DFT results

Crystal; Space group; Method; Remark; Mixing energy relative to NpOI and NpOBr in the P4/nmm structure [meV per atom]
Np₂O₂IBr; Imma, No. 74; rev-vdW-DF2; doubtful: the cell and its end members may not have kept one structure; 7.698